DFT results

| Compound | System | Theory | Remark | ¹⁷O quadrupole coupling constant (C_Q) [MHz] |
|---|---|---|---|---|
| amorphous-phase InGaZnO4 | O atom (bonded to 1 In, 1 Ga and 1 Zn; 2.71 Å from the defect) at an O vacancy holding one H (charge -1; as H on metal; the missing O was bonded to 2 Ga and 1 Zn; nearest metals Ga at 1.6 Å, Zn at 1.6 Å, Ga at 1.9 Å, Zn at 3.6 Å and Ga at 3.8 Å) | LAK on r2SCAN geometries | such values missed their lab check; a learned potential made the glass; metals trap two of the electrons, and in HSE06 such forms are almost never as stable as charge +1; includes a lasting rearrangement of the glass | 3.05 |